DFT results

- amorphous Hf2Si2O5N2, reaction Hf-N + HF → Hf-F + H-N of one molecule with one Hf-N bond, at one 2.12 Å bond picked for a low product, with the attacked Hf bonded to 3 N and 3 O, and the leaving N to 2 Si and 1 Hf at angles of 121° and 123° to the bond, in the product: r²SCAN+rVV10 (remark: a learned potential made the glass; other bonds change too; the molecule splits at another bond first; the attacked bond doesn't fully break) distance between the attacked Hf and the leaving N 2.34 Å, Hf–F distance (attacked atom to the molecule's F) 2.26 Å, distance of the transferred hydrogen atom from the molecule's fluorine atom 3.24 Å, N···H distance (leaving atom to transferred atom) 1.04 Å